r²SCAN+D4 run on BiSbTe3 [R3m, no. 160], isolated sheet, 1 layer finished: enthalpy of formation = -0.15 eV per atom
DFT (PBE) run on Zr2SnPtSe8, isolated sheet (remark: doubtful: it includes the strain energy of another functional's geometry) finished: enthalpy of formation = -0.77 eV per atom
rev-vdW-DF2 run on Sn3SiGeC3 [P3m1] finished: enthalpy of formation = 0.43 eV per atom
DFT (PBE) run on ordered CaBe2As0.5P1.5 [Cm, no. 8] finished: enthalpy of formation = -0.72 eV per atom